compound	symmetry	system	functional	remark	result
Li2ScZrN3	R3m	-	DFT (r2SCAN)	without LO-TO splitting	ω_max(Γ) 658 1/cm
LaTeCl	P4/nmm	-	r2SCAN+rVV10, quasi-harmonic to first order	-	mean linear thermal expansion coefficient at 300 K from r2SCAN 13.7 ppm/°C; average linear thermal expansion coefficient from 300 to 1000 K calculated with r2SCAN 14.0 ppm/°C; average Grüneisen parameter at 300 K (r2SCAN) 1.80; αV BT (300 K, r²SCAN) 2.53 MPa/K
NdInS2	Fd-3m	-	r2SCAN+rVV10	4f moments left out	magnetic moment 0.00 μB per atom
HoMgO3	Pnma	element: O	r2SCAN, harmonic	-	RMS displacement of O along one axis at 298 K (r2SCAN) 0.082 Å
EuPt4B	P6/mmm	-	DFT (r2SCAN)	-	highest magnetic moment on any atom 6.68 Bohr magnetons; magnetization 0.79 T; magnitude of the spin polarization at the Fermi level 64 %; magnetic energy difference ΔE = E_other − EFM (lowest-energy other order) 5 meV per magnetic atom
MgAl4	P6_3/mmc	-	r2SCAN+rVV10	-	calculated density 2.58 g/cc; E_coh per atom 3.32 eV atom⁻¹; N(EF) 0.343 per eV per atom
CsPtBr3	C2/m	-	r2SCAN+rVV10	-	calculated density 5.36 g/cc; energy relative to competing phases 121 meV atom⁻¹; E_coh per atom 3.26 eV atom⁻¹
RbNa2BN2	Immm	-	DFT (r2SCAN)	-	magnetic moment 0.00 μB per atom
Ca4Ga3Al3O12Te	P-43n	-	a learned potential, on a structure that the potential relaxed and DFT didn't	-	mean atomic volume of the structure optimised with a machine-learned potential and not with DFT 17.44 Å³/atom; MLIP formation energy (MLIP-relaxed structure, no DFT relaxation) -2.826 eV atom⁻¹; ΔE_MLIP vs. competing phases (MLIP-relaxed, not DFT-relaxed) 121 meV atom⁻¹
γ-germanium nitride	-	-	hybrid DFT (HSE06)	-	calculated smallest direct band-gap energy Eg,dir 3.49 eV
Li5Al6H4	R-3m	-	r2SCAN+rVV10	-	V/N 11.8 Å³/atom
CaMg2AsN	P4/mmm	-	DD-r2SCANH with spin-orbit coupling	-	calculated VBM–CBM gap 0.76 eV